| Formula | Space group | System | Method | Remark | Result |
|---|---|---|---|---|---|
| NiCr2TiO6 | #146 | titanium-site zirconium, site fraction 1/4 | GGA-PBEsol | - | total magnetic moment per cell 16 μB; largest local spin magnetic moment μ_spin 2.465 μB |
| Nb2CSSe | - | neutral niobium vacancy (6-fold site) in a sheet, relative to the pure elements, supercell of 35 atoms | GGA-PBEsol | - | E_form 6.36 eV |
| ScZnIn(10-10) surface | #189 | film 19.7 angstroms in thickness | HSE06 hybrid DFT | - | vacuum work function 4.00 eV |
| Nb3Mo2CrC5N | #8 | - | MVS | not the ground state | DOS within ~0.4 eV of EF 0.456 states/eV per atom; spin polarization P close to the Fermi level 2.66 %; largest local spin magnetic moment μ_spin 2.138 μB |
| Ba2CuGa3Al4 | C222 | Tl substituting for Ga (5-fold site), 1 in 9 | HSE06 hybrid DFT | - | DOS within ~0.4 eV of EF 0.293 states/eV per atom |
| gamma-magnesium orthogermanate | - | germanium-site cadmium, site fraction 1/8 | PBEsol+SOC | - | total magnetic moment per cell 1.997 μB; largest local spin magnetic moment μ_spin 0.248 μB; largest absolute orbital contribution to an atom's magnetic moment 0.017 μB |
| Hg3ZrSe2Br6 | #14 | - | r²SCAN+D3(BJ)-ATM | - | theoretical minimum direct band gap 2.462 eV |
| InGa3N4 | R3m | Cd substituting for In, 1 in 4 | r2SCAN meta-GGA | - | substitutional energy 2.16 eV |